| Crystal | Space group | Theory | K0 [GPa] |
|---|---|---|---|
| monoclinic O9 Ta3 Y1 | P21/m, No. 11 | DFT (r2SCAN) | 149 |
| trigonal O1 Si3 Y1 | P-3m1, No. 164 | r²SCAN+rVV10 | 103 |
| monoclinic F4 Fe1 | C2/c, No. 15 | r²SCAN+U | 21 |
| cubic As4 O12 Si3 | I-43d, No. 220 | r²SCAN+rVV10 | 33 |
| WCo2 | I4/mmm | DFT (r2SCAN) | 255 |
| Na3Al3W2O12 | Ia-3d | DFT (r2SCAN) | 118 |
| monoclinic Ge1 Hg1 K2 Te6 Zn2 | C2/c, No. 15 | DFT (r2SCAN) | 21 |
| Ac2PdHg | Fm-3m | DFT (r2SCAN) | 57 |